Simulation summary

optB86b-vdW predicts that a (100) film of SrO2 (about 10 Å thick, with selenium in place of the outermost oxygen) has an electron affinity of 3.8 eV.

DFT-PBEsol predicts that a (010)-oriented LaHS2 surface in P2_1/m, monoclinic (film 13.2 angstroms in thickness) has an electron affinity of 2.9 eV.